First-principles data

silver in place of an ruthenium atom in amorphous Ru80P20, mean of the per-site values | PBEsol on r²SCAN geometries (remark: the same calculation in r2SCAN missed its lab check; a learned potential made the glass; sites were chosen for an easy hop of the host's atom) | activation energy of the vacancy hop relative to that of Ru itself (difference in barriers minus vacancy binding) -0.80 eV